Simulation summary

According to PBE0-D3(BJ)/SMD//B3LYP-D4, Si-H scission by HF (aq., Si(SiH₃)₃-H cluster for Si) (6 further explicit waters, etchant at 1 mol/L, associative path) (remark: this method missed its lab check) has a Gibbs free energy of activation ΔG‡ at 25 °C for the greatest climb from the reactants or any previously reached minimum of 92.1 kJ mol⁻¹ and a log10 of the Eyring rate constant per bond (s⁻¹) at 25 °C and 1 M etchant of -3.3.
According to r2SCAN with HSE06 band edges + a polaron self-interaction correction, Sr on Al's site in ScAl7N8 (Cm) (an ordered alloy, on the 2a site with 4 N neighbours at a mean 1.91 Å, in the growth that favours it most, with chemical potentials relative to the elements of -0.75 eV for Sr and -2.23 eV for Al) (remark: the host itself is unstable; the chemical potentials are unsure; not converged with the cell's size; not checked against measurements) has an E_form at the VBM (q = 0) of 3.48 eV.
According to r2SCAN+rVV10, the band of the bend of NH bonded to two Si (the lower in wavenumber of 2 such; 2 modes per cell) at the reacting site before the step N-H* + MoCl5 → N-MoCl4* + HCl on (0001) surface of β-Si₃N₄ bearing 6.0 NH₂ and 6.0 NH per square nanometer (1.5 nm² cell) (remark: not checked against measurements) has an IR intensity per cell with the field normal to the surface of 0.3 km/mol.
At the HSE06 on r2SCAN geometries level, an extra Rh atom in amorphous SiO2 of ordinary density, built by bond switching (charge +1, Fermi level at mid-gap, mean over cells' lowest sites) (remark: not checked against measurements; the glass is a bond-switching model) shows a solution energy referenced to the isolated Rh atom of -1.64 eV.
According to LDA on r2SCAN+rVV10 geometries, a free-standing (0001) film of 6 cation layers cut from wurtzite (P63mc) ZnO (bare) (remark: not checked against measurements; the relaxation didn't fully converge; unsure, as the film's gap is nearly or fully closed in r2SCAN+rVV10; includes the effect of the field from its faces' net charge; it may have no barrier to the lower form; only metastable) has a slab energy in excess of the bulk crystal divided by the total area of both surfaces of 1.663 J/m^2 and a total energy with respect to the bulk wurtzite structure (space group P63mc) of 312.7 meV per cation.
According to ωB97X-D3(BJ), gaseous Cr(CO)4(PMe3)⁻ (doublet, anion of: tetracarbonyl(trimethylphosphine)chromium) has a highest integrated spin density on one carbonyl ligand (Hirshfeld partitioning) of 0.24 and a Hirshfeld spin population on the PMe3 ligand of 0.07.
According to DFT (r2SCAN), a free-standing (100) slab, 1.18 nm thick, of Mo₃Al (Pm3̄n) (9 atomic layers, both faces Al/Mo-terminated, 300 K, current along the more conductive in-plane <100> axis) (remark: not checked against measurements) has a ballistic conductance per unit width of 12.4 G₀/nm, a ballistic conductance per unit cross-sectional area of 0.815 ×10¹⁵ S/m², a ballistic conductance per unit area relative to bulk of 1.42 and a CRTA conductivity divided by the bulk value at identical τ of 1.34.
According to r2SCAN + one-dimensional multiphonon theory with HSE06 coupling, Cr substituting for Ti in antiferrodistortive SrTiO₃ (net spin 0 μB at charge +2 and 1 μB at charge +1) (remark: the same atoms are lower as another defect; depends on the cell's size; may include a distortion of the host itself; from an extrapolated curve; other routes probably dominate; such values missed their lab check badly, and real capture can be far faster) has a direct NMP electron capture cross section, 300 K, charge state +2 of 5.6e-21 cm².
According to DFT (r2SCAN), (111) cleavage through a layer of substitutional Ru on Ir sites in Ir (Fm3̄m) (3.91 Ru per nm² or 1 per 4 primitive cells of the plane, neutral cell, cut between atomic planes 2.22 Å apart) (remark: this method missed its lab check; may be of another magnetic state) has a segregation energy per Ru atom from the bulk to the relaxed fracture surface (negative for an embrittler) of 0.26 eV and a relative change in relaxed W_sep vs. the pure crystal of 3.2 %.
At the HSE06+rVV10 on r2SCAN+rVV10 geometries level, one Hf atom on a substrate-free 1T-HfSe₂ single layer with an isolated Se vacancy in the upper atomic plane of Se (where it lands from above, in a periodic sheet of 47 atoms) shows a highest occupied level relative to vacuum on the atom side of -5.01 eV and a LUMO energy relative to the vacuum level on the atom's side of -4.41 eV.
According to PBE0-D3(BJ)/SMD//B3LYP-D4, the aqueous cleavage of the Si-C bond of SiF3-C6H5 (a cluster model of a low-k film, as made or after a plasma) by water (3 further explicit waters, in pure water, associative path) (remark: this method missed its lab check; the change with temperature is unreliable) has a log10 of the per-bond transition state theory rate in s⁻¹ at 80 °C in pure H2O of -5.6 and a log10 of the per-bond transition state theory rate in s⁻¹ at 160 °C in pure H2O of -3.7.
According to DFT (r2SCAN), an In atom (bonded to 6 O; 2.82 Å from the defect) at interstitial H (charge -1; as a hydroxyl; nearest metals Zn at 2.6 Å, Zn at 2.6 Å, In at 2.6 Å, In at 2.8 Å and In at 2.8 Å) in amorphous In-Ga-Zn oxide (In:Ga:Zn = 2:1:3) (remark: such values missed their lab check, which had only other elements; a learned potential made the glass; it may ionize in a larger cell; metals trap two of the electrons, and in HSE06 such forms are almost never as stable as charge +1; includes a lasting rearrangement of the glass) has a ¹¹⁵In quadrupolar coupling constant C_Q of 208 MHz and a quadrupolar asymmetry of 0.57.